Calculated properties

monoclinic HfO2 (P21/c), W on Hf's site next to a vacancy of Hf, net spin 1 μB at charge -1 and 0 μB at charge -2
functional: DD-r2SCAN
remark: one charge is never the lowest (negative U)
ΔQ (-1/-2): 3.36 amu^½ Å
largest single-atom relaxation between charge states -1 and -2: 0.22 Å